Computed values

formula  space group  case  method  surface formation energy [J m-2]
Co4GaGe3  R3, No. 146  (11-23) surface  r²SCAN  1.59
Th2BC  Cmcm, No. 63  (010) surface  r²SCAN  0.85
K3TiMnFeAs4  Aem2  (013) surface  r2SCAN+rVV10  0.50
ZrTiCr2Ge2  Pmn21, No. 31  (112) surface  r²SCAN  1.79
Sr2RhO5  P212121, No. 19  (001) surface  r²SCAN  0.62
NaHg6InSi4O4F24  C2, No. 5  (001) surface  r²SCAN  0.23
Ti6Ge5  Ibam, No. 72  (101) surface  r²SCAN  1.71
LiCd2InTe4  I-42m, No. 121  (102) surface  r²SCAN  0.31
La3MnN5  I4/mcm, No. 140  (112) surface  r²SCAN  1.22
Sc4As3  I4/mmm, No. 139  (110) surface  r2SCAN+rVV10  1.06
Sc2Co3Si  P63/mmc, No. 194  (20-23) surface, spin-restricted  PBEsol  2.29
CaNi4Ga2  P42/mnm  (100) surface, no spin  r²SCAN  1.48